Simulation summary

- intermetallic La₆IrPd₃ (P2₁/c): r2SCAN formation energy from the elements -0.7 eV/atom
- cadmium palladium bromide Cd₂PdBr₈ (C2/m): r2SCAN+rVV10 energy above the hull (EAH) 74 meV/atom, cohesion energy 2.35 eV/atom, crystal density 4.88 g/cm³
- intermetallic Rh₅IrPt₄ (P4/mmm): r2SCAN unscreened free-carrier plasma energy ħω_p 7.00 eV, lowest principal unscreened plasma frequency 5.89 eV, Q_LSP (−ε′/ε″) at 633 nm 1.1, percentage of solar radiation absorbed by an opaque slab 18 %, luminous transmittance T_lum for a 10 nm thin film 12 %, width of the energy range where the principal components of Re ε differ in sign 0.00 eV
- intermetallic Ni₆ZnAl (P6̄m2): r2SCAN imaginary part of the interband dielectric function at 0.5 eV 75, imaginary part of the interband dielectric function at 0.75 eV 64, imaginary part of the interband dielectric function at 1 eV 59, imaginary part of the interband dielectric function at 1.25 eV 40, imaginary part of the interband dielectric function at 1.5 eV 32, imaginary part of the interband dielectric function at 2 eV 21
- BaMnMoO6 (P312): r2SCAN+U average Bader volume of Ba 25.4 Å3, average Bader volume of Mn 6.7 Å3, average Bader volume of Mo 8.5 Å3, average Bader volume of O 14.8 Å3
- Ni3PdGa3Al (R3): r2SCAN nickel electric field gradient (Vzz) 0.47 ×10²¹ V/m², nickel electric field gradient (EFG) asymmetry parameter 0.95, magnitude of the Ni quadrupole coupling constant 1.86 MHz, highest nuclear quadrupole resonance frequency of nickel 1.06 MHz, palladium electric field gradient (Vzz) 1.89 ×10²¹ V/m², palladium electric field gradient (EFG) asymmetry parameter 0.00
- calcium lanthanum platinum boride CaLaPt₈B₂ (P6/mmm): r2SCAN DOS at the Fermi level (SOC included) 0.38 per eV per atom, E_coh (SOC) 5.69 eV/atom
- nickel vanadium selenide NiVSe₄ (P2/m): r2SCAN+rVV10 nearest-neighbour bond length d(Ni–Se) 2.39 Å, nearest-neighbour bond length d(V–Se) 2.48 Å
- titanium iridium selenide Ti₆IrSe₂ (P6̄2m): r2SCAN bare plasma frequency ωpl 3.15 eV, rms electron group velocity at EF 3.37 ×10⁵ m/s, λ × ρ0 17.7 ×10⁻¹⁶ Ω m², ħω_p,min 2.04 eV, maximum Drude plasma frequency 4.62 eV, ρλ product along the best axis 8.54 ×10⁻¹⁶ Ω m²
- C₈H₁₂FeN₂O₄S (Pmc2₁): r2SCAN+rVV10 shifted to the HSE06 gap a-axis refractive index at 589 nm 1.70, RI at 589 nm (along b) 1.63, real part of the refractive index for E ∥ c at 589 nm 1.63
- strontium zinc silicide Sr₃Zn₂Si₄ (C2/m): r2SCAN average net Bader charge per Sr atom 1.37 e, average net Bader charge per Zn atom -0.27 e, average net Bader charge per Si atom -0.89 e
- intermetallic Ca₂La₆CoRu (Fm3̄m): r2SCAN imaginary part of the interband dielectric function at 0.5 eV 84, imaginary part of the interband dielectric function at 0.75 eV 52, imaginary part of the interband dielectric function at 1 eV 32, imaginary part of the interband dielectric function at 1.25 eV 24, imaginary part of the interband dielectric function at 1.5 eV 18, imaginary part of the interband dielectric function at 2 eV 15